First-principles data

compound; symmetry; method; result
S2MoO9; P-3m1; MACE-MPA-0 (machine-learned potential); "G_Hill 118.7 GPa; Young's modulus (Voigt–Reuss–Hill average) 281.3 GPa; C11 312.9 GPa; C12 68.91 GPa; C13 80.46 GPa; C33 258.8 GPa"
cubic germanium selenide; -; GGA-PBEsol; "G_Hill 49.62 GPa; Young's modulus (Voigt–Reuss–Hill average) 119.2 GPa; C11 188.0 GPa; C12 5.77 GPa; C44 32.23 GPa; νH 0.201"
Li2PbWO6; P4/m; PET-MAD-S 1.6 (machine-learned potential); "G_Hill 58.19 GPa; Young's modulus (Voigt–Reuss–Hill average) 152.6 GPa; C11 192.9 GPa; C12 113.2 GPa; C13 56.56 GPa; C33 399.6 GPa"
VNbN; P3m1; PET-OMat-S (machine-learned potential); "G_Hill 87.98 GPa; Young's modulus (Voigt–Reuss–Hill average) 233.5 GPa; C11 381.8 GPa; C12 133.8 GPa; C13 156.1 GPa; C33 369.6 GPa"
SnSi3O8; P1; MACE-MPA-0 (machine-learned potential); "G_Hill 15.70 GPa; Young's modulus (Voigt–Reuss–Hill average) 40.35 GPa; νH 0.285; longitudinal acoustic velocity (polycrystalline average) 4.684 km/s; S-wave velocity of the polycrystalline material 2.569 km/s; elastic-constant Debye temperature TD 318.1 K"
LiLaCdP2; Pmmm; r²SCAN; "G_Hill 37.12 GPa; Young's modulus (Voigt–Reuss–Hill average) 93.59 GPa; νH 0.261; longitudinal acoustic velocity (polycrystalline average) 4.650 km/s; S-wave velocity of the polycrystalline material 2.645 km/s; elastic-constant Debye temperature TD 322.2 K"
Fe2CoCu; I4/mmm; PET-OMat-S (machine-learned potential); "G_Hill 58.42 GPa; Young's modulus (Voigt–Reuss–Hill average) 155.9 GPa; Γ-point frequency of the computational cell's topmost phonon branch 284.2 1/cm; relative energy vs. Pmmm ordering -7.393 meV/atom; νH 0.335; longitudinal acoustic velocity (polycrystalline average) 5.279 km/s"
Cd3HgZn2S6; P3m1; Stillinger-Weber (force field); "G_Hill 36.68 GPa; Young's modulus (Voigt–Reuss–Hill average) 94.75 GPa; C11 129.6 GPa; C12 50.18 GPa; C13 47.45 GPa; C33 132.4 GPa"